Simulation summary

1. Zr4CuGe (#124): DFT-r2SCAN Re(ε) at 633 nm -2.2, imaginary part of the dielectric constant at a wavelength of 633 nm 19
2. Y4Se3 (R-3m): r2SCAN+rVV10 Re(ε) at 633 nm -7.8, imaginary part of the dielectric constant at a wavelength of 633 nm 7.1
3. CaGa2Si2 (#164): DFT-r2SCAN Re(ε) at 633 nm 15, imaginary part of the dielectric constant at a wavelength of 633 nm 19
4. Fe3Al (P63/mmc): DFT-r2SCAN Re(ε) at 633 nm -5.1, imaginary part of the dielectric constant at a wavelength of 633 nm 25
5. Er2Al3Ge4 (#64): DFT-r2SCAN Re(ε) at 633 nm 0.81, imaginary part of the dielectric constant at a wavelength of 633 nm 36
6. Zr4AuSnC2 (#187): DFT-r2SCAN Re(ε) at 633 nm 7.0, imaginary part of the dielectric constant at a wavelength of 633 nm 15
7. TaCo3 (#166): DFT-r2SCAN Re(ε) at 633 nm 18, imaginary part of the dielectric constant at a wavelength of 633 nm 33
8. beta-MoNi4: DFT-r2SCAN Re(ε) at 633 nm 4.4, imaginary part of the dielectric constant at a wavelength of 633 nm 52
9. Sc2HfRu2 (#65): DFT-r2SCAN Re(ε) at 633 nm 0.85, imaginary part of the dielectric constant at a wavelength of 633 nm 24
10. NpGa3 (Pm-3m): DFT-r2SCAN Re(ε) at 633 nm -5.4, imaginary part of the dielectric constant at a wavelength of 633 nm 38
11. Ca4PtAu3 (#25): DFT-r2SCAN Re(ε) at 633 nm 0.56, imaginary part of the dielectric constant at a wavelength of 633 nm 10
12. SrIr2Ga9 (#191): DFT-r2SCAN Re(ε) at 633 nm 12, imaginary part of the dielectric constant at a wavelength of 633 nm 39